DFT results

Task: estimate the BLYP result for vanadium on the Sn site in SnTiBa2O6 [#225] (1/4 substitution).
Answer: net spin moment of the cell 1 μB and largest spin moment on one atom 0.813 μB

Q: What does PBEsol give for a neutral vacant Cu site (site 3 of 3) in Cu7Co [#139] (supercell size: 32 atoms)?
A: The density of states within about 0.4 eV of the Fermi level is 0.709 states/eV per atom, the net spin moment of the cell is 0.000 μB and the largest spin moment on one atom is 1.323 μB.

Task: estimate the HSE06 result for a neutral vacant Ti site in SnZnTi2 [#123] (supercell size: 32 atoms).
Answer: density of states within about 0.4 eV of the Fermi level 0.535 states/eV per atom

Q: What does SevenNet-0 (machine-learned potential) give for ScZr2Al [P4/mmm] (remark: doubtful: it relaxed to a cell whose proportions differ from the given one's by over 8%)?
A: The bulk modulus is 91 GPa.

Task: estimate the GLLB-SC result for the Ga2GeS (110) surface [#122] (11.9 Å thick).
Answer: computed smallest direct gap 1.766 eV

Q: What does PBEsol give for the AlCuPt (110) surface [#216] (6.1 Å thick)?
A: The density of states within about 0.2 eV of the Fermi level is 0.315 states/eV per atom.

Task: estimate the BEEF-vdW result for a (010) film of CaAuZn2 (about 10 Å thick (on the ordered crystal's own axes), with Li for the outermost Ca).
Answer: work function 3.88 eV

Q: What does rMS-RPBEl give for the CdK2SbH (100) surface [#11] (14.1 Å thick)?
A: The computed smallest direct gap is 0.844 eV.